First-principles data

Crystal & Space group & Case & Method & Result \\
\hline
hexagonal Zr2BeGeTe & P-6m2 & - & r2SCAN+rVV10 & calculated band gap 0.00 eV \\
orthorhombic CrMnSi4 & C222 & double counting: fixed, bands: r2scan, kelvin: 600 & r2SCAN+DMFT at 600 K with a fixed double counting, paramagnetic, with an assumed rate for phonons & resistivity at 600 K by DMFT 402 μΩ cm \\
monoclinic HgGeS & P21/m & temperature: 600, bands: hse06, doping: 20 & Boltzmann transport at a constant relaxation time (r2SCAN's bands fitted to HSE06's, with spin-orbit coupling) & Seebeck coefficient with 10²⁰ holes per cm³ at 600 K from the bands alone 148 μV/K; conductivity mass with 10²⁰ holes per cm³ at 600 K 0.14 mₑ; complexity factor with 10²⁰ holes per cm³ at 600 K 12.6; peak power factor with holes at 600 K for 10 fs 49.7 μW/(cm K²); peak power factor with holes at 600 K for 10 fs along the best axis 128.6 μW/(cm K²); ratio of the best axis's peak power factor with holes at 600 K to the worst axis's at that doping 26.1 \\
monoclinic YZrO3 & C2 & - & DFT-r2SCAN & volume 13.8 Å³/atom \\
tetragonal Nb2Se (001) & P4/nmm & - & DFT-r2SCAN & work function 4.02 eV \\
monoclinic Na2Ni2Co3AlO12 & C2/m & - & DFT-r2SCAN & shear modulus 41 GPa; Young's modulus 105 GPa \\
tetragonal Zr4O5N2 & I4cm & - & DFT-HSE06 & calculated band gap 3.62 eV \\
Y4Zn3Ga & R-3m & - & DFT-r2SCAN & bulk modulus 67 GPa \\
SiSeS & Pna21 & - & HSE06+D3 & formation energy -0.60 eV/atom \\
cubic La2W3O12 (lanthanum(III) tungstate) & Ia-3d & - & r2SCAN0 & magnetic moment 0.00 μB/atom \\
TiGe7O16 & Cmmm & temperature: 300 & DFT-HSE06 & lattice thermal conductivity in its best direction at 300 K by the Boltzmann equation in HSE06 32.41 W/(m K); mean lattice thermal conductivity with one isotope of each element at 300 K by the Boltzmann equation in HSE06 29.27 W/(m K); share of the heat-carrying phonons' scattering that is by four-phonon collisions at 300 K by the Boltzmann equation in HSE06 3.6 %; free path beyond which half of the heat is carried at 300 K by the Boltzmann equation in HSE06 80.3 nm; lattice thermal conductivity along a at 300 K by the Boltzmann equation in HSE06 26.09 W/(m K); lattice thermal conductivity along b at 300 K by the Boltzmann equation in HSE06 26.62 W/(m K) \\
tetragonal Ca2LuO2N & I4/mmm & temperature: 300, grain: 20 & DFT-r2SCAN & lattice thermal conductivity in its best direction at 300 K by the Boltzmann equation in r2SCAN 14.70 W/(m K); mean lattice thermal conductivity with one isotope of each element at 300 K by the Boltzmann equation in r2SCAN 12.66 W/(m K); share of the heat-carrying phonons' scattering that is by four-phonon collisions at 300 K by the Boltzmann equation in r2SCAN 13.0 %; free path beyond which half of the heat is carried at 300 K by the Boltzmann equation in r2SCAN 61.0 nm; lattice thermal conductivity along a at 300 K by the Boltzmann equation in r2SCAN 14.70 W/(m K); lattice thermal conductivity along b at 300 K by the Boltzmann equation in r2SCAN 14.70 W/(m K) \\
rhombohedral YRh(BO3)2 & R32 & - & DFT-r2SCAN & density 4.94 g/cm³; energy above competing phases 33 meV/atom; cohesive energy 6.43 eV/atom \\
monoclinic Sn2TeSe & P21/m & temperature: 900, carriers: electrons, doping: 19 & AMSET, without screening, in r2SCAN with spin-orbit coupling & Seebeck coefficient with 10¹⁹ electrons per cm³ at 900 K by AMSET -463 μV/K \\
Heusler Ru2TaGa & Fm-3m & - & DFT-HSE06 & calculated band gap 0.33 eV \\
MnCu3 & P63/mmc & - & DFT-r2SCAN & mean linear thermal expansion at 300 K in the full quasi-harmonic approximation by r2SCAN 17.7 10⁻⁶/K; share of the positive part of the expansion at 300 K that modes with a negative Grüneisen parameter cancel, by r2SCAN 0.00 % \\